DFT results

1. Zr3WC4 [R-3m], neutral W vacancy, 32-atom cell, from the pure elements: r2SCAN E_f 4.43 eV
2. Na2TlAs [No. 11], neutral sodium-on-thallium antisite, 32-atom simulation cell: evGW@r²SCAN calculated largest eigenvalue gap in the neighborhood of the Fermi level 0.679 eV, calculated energy gap between occupied and unoccupied states 0.679 eV
3. GdAgSi [P-62m], (10-10) surface, 18.1 Å film: HSEsol calculated band gap 0.00 eV
4. Sr2Pt5Ag5 [No. 47], substitutional copper on the silver site (12-fold site), site fraction 1/10: r2SCAN density of electronic states g(E) within roughly 0.4 eV on either side of the Fermi level 0.352 states/eV per atom
5. RuPtNi3Al5 [P4mm], (110) surface, 8.4 Å film: r2SCAN surface energy per unit area 1.72 J m⁻²
6. Ba3Au3In6SiGe2 [Fmm2]: PET-OMat-S (machine-learned potential) E_f -0.50 eV per atom
7. Au14ZnIn [No. 123], neutral indium interstitial, supercell size: 32 atoms, reference: pure elements: r2SCAN (remark: doubtful: the cell, or its vacuum, may be too small for this result) E_f 2.29 eV
8. YBiV2O8(100) surface [No. 119], d_slab = 3.6 Å: HSE12+SOC VBM depth below vacuum 8.12 eV
9. Ti5MoCu2 [No. 139]: r2SCAN length of lattice vector a 4.460 Å, lattice parameter c 12.29 Å, crystallographic density Dx 6.280 g/cm^3, mean nearest-neighbor separation 2.691 Å, minimum atomic pair distance r_min 2.682 Å
10. LaCo4B4 [P42/n], (001) surface, 5.6 Å film: MACE-MPA-0 (machine-learned potential) surface energy per unit area 2.32 J m⁻²
11. MnFeHfSi2 [I-4m2]: SevenNet-l3i5 (machine-learned potential) bulk modulus 158 GPa
12. HfS(110) surface [No. 109], d_slab = 17.9 Å: HISS VBM depth below vacuum 2.92 eV
13. BaMgAu2Ga [I-4m2], Ag substituting for Au, 1 in 10: rMS-RPBEl density of electronic states g(E) within roughly 0.4 eV on either side of the Fermi level 0.522 states/eV per atom
14. CsAgS3 [C2/c]: PBEsol lowest optical-branch frequency at the BZ center (negative for an imaginary mode) 33.43 cm⁻¹
15. KTlCdSnTe4 [No. 23]: HSE06 calculated lowest direct bandgap 1.925 eV, direction-averaged hole mass mh (harmonic mean) 0.655 mₑ
16. YScO3 [R3], La substituting for Sc (site 2 of 2), 1 in 8: PET-OMat-S+D3(BJ) (machine-learned potential) energy of substitution -0.08 eV